DFT results

BaCrSTe in Pmm2 by GGA-PBEsol → V/N 27.8 A^3/atom